DFT results

DFT (PBEsol) gives neutral antisite Fe on the Pt sublattice (Fe_Pt) in MoFe4Pt in #216 (24-site supercell) (remark: doubtful) a mean density of states in a window of roughly ±0.4 eV centred on EF of 0.871 states/eV per atom, a spin polarization near EF of -9.72 %, a M_tot per cell of 26.15 Bohr magnetons and a largest local spin magnetic moment μ_spin of 2.591 Bohr magnetons.
DFT (PBEsol) gives a Ga-on-Pt substitution (Ga_Pt) (11-fold site) in Pt2Ge in #157 (1 of 18 replaced) a mean density of states in a window of roughly ±0.4 eV centred on EF of 0.199 states/eV per atom.
vdW-DF-cx predicts that NaOsO3 in Pnma has a mean density of states in a window of roughly ±0.4 eV centred on EF of 0.625 states/eV per atom.
r2SCAN+SOC predicts that Ta4B3Sn in P63/mmc has a mean density of states in a window of roughly ±0.4 eV centred on EF of 0.231 states/eV per atom.
DFT (PBEsol) predicts that a Pt-on-Ni substitution (Pt_Ni) in BaIrNiSi2 in #119 (1 of 5 replaced) has a mean density of states in a window of roughly ±0.4 eV centred on EF of 0.558 states/eV per atom.
DFT-LDA gives Nb3MoRu2 in #123 a mean density of states in a window of roughly ±0.4 eV centred on EF of 0.885 states/eV per atom.
HISS gives a neutral Sc vacancy defect (Vac_Sc) in Sc2Pt9Zn in #123 (24-site supercell) a mean density of states in a window of roughly ±0.4 eV centred on EF of 0.604 states/eV per atom.
DFT (PBEsol) gives P substituting for Ti in CaTi2O4 in Cmcm (25% P) a mean density of states in a window of roughly ±0.4 eV centred on EF of 0.282 states/eV per atom.
PBEsol+SOC predicts that W4CoCuAl10 in #123 has a mean density of states in a window of roughly ±0.4 eV centred on EF of 0.365 states/eV per atom, a largest local spin magnetic moment μ_spin of 1.225 Bohr magnetons and a largest magnitude of the atomic orbital moment μL of 0.060 Bohr magnetons.
DFT (PBEsol) gives BaTaO3 in #221 a mean density of states in a window of roughly ±0.4 eV centred on EF of 0.227 states/eV per atom.
DFT (PBEsol) gives TiFe2Al5 in #139 (remark: doubtful: it relaxed to a cell whose proportions differ from the given one's by over 8%) a mean density of states in a window of roughly ±0.4 eV centred on EF of 0.852 states/eV per atom, a spin polarization near EF of -32.64 % and a largest local spin magnetic moment μ_spin of 0.706 Bohr magnetons.
r2SCAN meta-GGA gives ZrIr3B4 in #176 a mean density of states in a window of roughly ±0.4 eV centred on EF of 0.259 states/eV per atom.
TM predicts that γ-vanadium dihydride in #225 has a mean density of states in a window of roughly ±0.4 eV centred on EF of 0.538 states/eV per atom.
r2SCAN meta-GGA gives a neutral Co vacancy defect (Vac_Co) (14-fold site) in FeCoAl in #156 (36-site supercell) a mean density of states in a window of roughly ±0.4 eV centred on EF of 0.640 states/eV per atom, a spin polarization near EF of -41.84 %, a M_tot per cell of 39.36 Bohr magnetons and a largest local spin magnetic moment μ_spin of 2.867 Bohr magnetons.
r2SCAN+SOC gives an Y-on-Nb substitution (Y_Nb) in δ′-niobium(III) nitride in #194 (1 of 18 replaced) a mean density of states in a window of roughly ±0.4 eV centred on EF of 0.260 states/eV per atom.
HISS gives a neutral Ge vacancy defect (Vac_Ge) (site 1 of 5) in ordered Sn0.125Ge0.875 in #12 (32-site supercell) a mean density of states in a window of roughly ±0.4 eV centred on EF of 0.130 states/eV per atom.
HISS gives Cu5Si2S7 in P1 a mean density of states in a window of roughly ±0.4 eV centred on EF of 0.313 states/eV per atom.
DFT-LDA predicts that a Bi-on-Ti substitution (Bi_Ti) in ordered Zr0.5Ti0.5Se2 in #10 (1 of 4 replaced) has a mean density of states in a window of roughly ±0.4 eV centred on EF of 0.267 states/eV per atom.
DFT (PBEsol) gives a Sc-on-Nb substitution (Sc_Nb) in HfNb2Mo3 in #123 (1 of 8 replaced) a mean density of states in a window of roughly ±0.4 eV centred on EF of 1.099 states/eV per atom.
DFT (PBEsol) predicts that W substituting for V in B2 VRu in Pm-3m (1 in 16) has a mean density of states in a window of roughly ±0.4 eV centred on EF of 1.373 states/eV per atom.
HSE06 hybrid DFT gives B8 aluminium arsenide (remark: doubtful) a mean density of states in a window of roughly ±0.4 eV centred on EF of 0.176 states/eV per atom.
OFR2 predicts that TiTaGe in #157 has a mean density of states in a window of roughly ±0.4 eV centred on EF of 0.774 states/eV per atom.
DFT (PBEsol) predicts that a neutral Y vacancy defect (Vac_Y) in Mg5Y in #155 (24-site supercell) has a mean density of states in a window of roughly ±0.4 eV centred on EF of 0.627 states/eV per atom.
DFT (PBEsol) predicts that a neutral Co vacancy defect (Vac_Co) in BaCoF6 in #166 (32-site supercell) has a mean density of states in a window of roughly ±0.4 eV centred on EF of 0.693 states/eV per atom, a spin polarization near EF of -93.33 %, a M_tot per cell of 7 Bohr magnetons and a largest local spin magnetic moment μ_spin of 1.104 Bohr magnetons.